| Crystal | Space group | Functional | Remark | ΔH_f [eV per atom] |
|---|---|---|---|---|
| Mg2Co2Si3 | C2/m | BLYP | doubtful: it includes the strain energy of another functional's geometry | -0.23 |
| TaNbZn6 | P4/mmm | PBEsol | - | -0.13 |